P4mm PbTiO3(100) on P21/m In6S7(100), fit 2 was studied in r2SCAN+rVV10, where its W$_{sep}$ equals 0.714 J/m², its shortest nearest-neighbor distance across the interface equals 2.46 Å and its potential step due to the interface dipole equals -0.353 eV.
When Ti5Si3 (P63/mcm) is measured, the formation enthalpy is -138 kcal/mol (298 K). Within DFT (r2SCAN), Ti$_{5}$Si$_{3}$ [P6$_{3}$/mcm] is found to have a formation enthalpy of -0.80 eV/atom.
Within DFT (r2SCAN), MgZn$_{2}$Te$_{3}$ [Cc] is found to have a r²SCAN adhesion energy per unit area on silver (001) of 0.47 J/m² and a W$_{ad}$/W$_{coh}$ with Ag(001) (r2SCAN) of 0.23.
Within r2SCAN+rVV10, Pnma TiSi(110) on Pnma Sr3SiO(100) is found to have a shortest nearest-neighbor distance across the interface of 2.66 Å and a potential step due to the interface dipole of 1.98 eV.
Within r2SCAN+rVV10 with HSE06 band edges, NiSi (001) (Pnma) deposited on Ca$_{3}$BiN (110) (Pm$\bar{3}$m) (remark: this method failed a lab check: a barrier's change between two metals on one substrate) is found to have an n-type barrier height of 0.264 eV.
Within r2SCAN+rVV10, a LaNi$_{2}$ (100) (Fd$\bar{3}$m)/ZnO (10$\bar{1}$0) (P6$_{3}$mc) junction (remark: this method failed a lab check: work of separation) is found to have a W$_{sep}$ of 2.52 J/m².
a B$_{6}$As (0001) (R$\bar{3}$m)/Ag$_{2}$SeO$_{4}$ (001) (Fddd) junction was studied in r2SCAN+rVV10, where its W$_{sep}$ equals 4.07 J/m², its shortest nearest-neighbor distance across the interface equals 1.36 Å and its potential step due to the interface dipole equals -0.186 eV.
a ZnSe (110) (F$\bar{4}$3m)/ZnSnP$_{2}$ (110) (I$\bar{4}$2d) junction was studied in r2SCAN+rVV10, where its W$_{sep}$ equals 1.44 J/m², its shortest nearest-neighbor distance across the interface equals 2.31 Å and its potential step due to the interface dipole equals 0.00602 eV.
Within r2SCAN+rVV10, a Zr$_{3}$Al$_{3}$C$_{5}$ (0001) (P6$_{3}$/mmc)/SrBi$_{2}$Ta$_{2}$O$_{9}$ (100) (Cmc2$_{1}$) junction (remark: this method failed a lab check: work of separation) is found to have a W$_{sep}$ of 3.18 J/m².
In0.375Al0.0625Ga0.5625P/GaP0.0625As0.9375 grown on GaP0.0625As0.9375(001) was studied in HSE06 + SOC, where its ΔE$_{c}$ (GaP0.0625As0.9375 relative to In0.375Al0.0625Ga0.5625P) equals -0.251 eV, its ΔE$_{v}$ (In0.375Al0.0625Ga0.5625P relative to GaP0.0625As0.9375) equals -0.441 eV, its calculated energy gap of In$_{0.375}$Al$_{0.0625}$Ga$_{0.5625}$P equals 2.08 eV and its calculated energy gap of GaP0.0625As0.9375 equals 1.38 eV.
P63/mmc Zr(10-10) on C2/m TaAs2(20-1) was studied in r2SCAN+rVV10, where its W$_{sep}$ equals 3.68 J/m², its shortest nearest-neighbor distance across the interface equals 2.57 Å and its work function of Zr minus that of TaAs$_{2}$ equals -1.34 eV.
C2/m Al2O3(100) on Fm-3m NaBr(100) was studied in r2SCAN+rVV10 with HSE06 band edges, where its ΔE$_{v}$ (Al$_{2}$O$_{3}$ relative to NaBr) equals -0.793 eV and its ΔE$_{c}$ (Al$_{2}$O$_{3}$ relative to NaBr) equals 0.507 eV.